DFT results

At the LDA level, Al8P5Bi3 (space group Amm2) (remark: doubtful: it includes the strain energy of another functional's geometry) shows a formation energy of -0.26 eV per atom.
At the r²SCAN level, CdHg3BeSe5 (space group Imm2) shows a formation energy of -0.42 eV per atom.
According to r²SCAN, cubic Ti3AlN (space group Pm-3m) has a formation energy of -1.05 eV per atom.
At the LDA level, TiTa2Si2 (space group P4/mbm) (remark: doubtful: it includes the strain energy of another functional's geometry) shows a formation energy of -0.74 eV per atom.
At the r²SCAN level, trigonal V4Ga2GeC (space group P-3m1) shows a formation energy of -0.33 eV per atom.
At the r²SCAN level, hexagonal W3GaC2 (space group P6_3/mmc) shows a formation energy of 0.16 eV per atom.
According to r²SCAN, cubic NbZrAl4 (space group F-43m) has a formation energy of -0.48 eV per atom.
At the SevenNet-0 (machine-learned potential) level, monoclinic Ca2LaNbO6 (space group C2/m) shows a formation energy of -3.01 eV per atom.
According to MACE-MPA-0 (machine-learned potential), triclinic TiGeSe4O12 (space group P-1) has a formation energy of -1.46 eV per atom.
According to PBEsol, Ag2BiTlSe4 (space group C2/m) has a formation energy of -0.21 eV per atom.
At the PBEsol level, rhombohedral CaBi2NbO6 (space group R3) shows a formation energy of -2.08 eV per atom.
According to MACE-MPA-0+D3(BJ) (machine-learned potential), monoclinic TeAsI (space group C2) has a formation energy of -0.24 eV per atom.
At the r²SCAN level, tetragonal CaAl2Po4 (space group I422) shows a formation energy of -0.65 eV per atom.
At the PBEsol level, trigonal LiRhSe2 (space group P-3m1) shows a formation energy of -0.76 eV per atom.
At the SevenNet-0 (machine-learned potential) level, hexagonal Zr3TaSb2As2 (space group P-6m2) shows a formation energy of -0.74 eV per atom.
According to r²SCAN+SOC, trigonal ordered Zr0.75Ti0.25As (space group P3m1) (remark: doubtful: it includes the strain energy of another functional's geometry) has a formation energy of -1.27 eV per atom.
According to PBEsol, orthorhombic ordered PbSe0.5S1.5 (space group Cmmm) has a formation energy of -0.33 eV per atom.
At the PET-MAD-S 1.6 (machine-learned potential) level, Cd4Hg3S6Se (space group R3m) shows a formation energy of -0.57 eV per atom.
According to SCAN, SrPdNiBiSb (space group P4/nmm) (remark: doubtful: it includes the strain energy of another functional's geometry) has a formation energy of -0.64 eV per atom.
According to mBEEF, monoclinic BaIn4Sb2 (space group C2/m) (remark: doubtful: it includes the strain energy of another functional's geometry) has a formation energy of -0.34 eV per atom.
At the PBEsol level, HfTiPd4 (space group P42/mmc) shows a formation energy of -0.73 eV per atom.
According to r²SCAN, rhombohedral La2InTe (space group R-3m) has a formation energy of -1.17 eV per atom.
At the PBEsol level, tetragonal Ti5Co4Ag (space group P4/mmm) shows a formation energy of -0.32 eV per atom.
According to LDA, tetragonal MgCu2F8 (space group I422) has a formation energy of -2.07 eV per atom.